{"compound": "CrNiCl3Br3", "space_group": "No. 146", "method": "rev-vdW-DF2", "E_f [eV/atom]": -0.87}